Simulation summary

Crystal, Symmetry, Case, expt., Method, Result
tetragonal HfCuSiAs, P4/nmm, -, -, PET-OMat-S (machine-learned potential), cell volume per atom 16.1 Å^3/atom
trigonal Ni2CuAl2 (11-20), P3m1, film 4.0 angstroms in thickness, -, vdW-DF2, workfunction 4.38 eV
3R-tungsten disulfide, R3m, "nanosheet, 2L", "bulk WS2 (3R, R3m): smallest direct gap 2.06 eV (77 K, A exciton transition energy, exciton binding not added)", r2SCAN+rVV10, theoretical direct band gap 1.907 eV
trigonal NaSrCuF6, P312, "neutral native Sr interstitial (Sr_i), cell size N_atoms = 27", -, DFT (r2SCAN), largest displacement of a host atom 1.929 Å
tetragonal Li2MgCdBi2, P-4m2, "Ag substitutional on Mg (Ag_Mg), 1/4 substitution", -, r2SCAN+D3(BJ), ΔE_sub 1.31 eV
PrSF, P4/nmm, -, -, HSEsol, largest atomic spin magnetic moment 1.939 μB
RuPtP, -, "slab model of the (110) surface, approximately 8 Å thick, with Ir on the outermost Pt sites", -, DFT (r2SCAN), DOS within ~0.2 eV of EF 0.701 states/eV per atom
tetragonal Sc5GaTe4, I4/m, -, -, DFT (r2SCAN), a 9.244 Å; unit-cell parameter c 5.806 Å; density 5.388 g/cc; nearest-neighbor distance averaged over all atoms 2.791 Å; separation of the closest pair of atoms 2.668 Å